Simulation summary

Calculations on HfTe<sub>2</sub> in P6<sub>3</sub>mc with r²SCAN+rVV10 yield a calculated layer band gap of 0.00 eV. Calculations on the MnPdSi(20-21) surface in P-62m (top layer a half layer of Pd, then MnSi, pattern: 2 of 2 that end so) with r²SCAN yield a work function of 4.6 eV.